Calculated properties

Ag2CdSiSe2S2 (Pc)
functional: HSE06
net magnetic moment μ: 0.00 μB/atom

Ti6SiC4 (Cmcm, No. 63)
functional: r²SCAN
net magnetic moment μ: 0.00 μB/atom

GaLaSrO4 (P2_12_12_1, No. 19)
functional: HSE06
net magnetic moment μ: 0.00 μB/atom

Pb3SrS4 (R-3m, No. 166)
functional: HSE06+D3
net magnetic moment μ: 0.00 μB/atom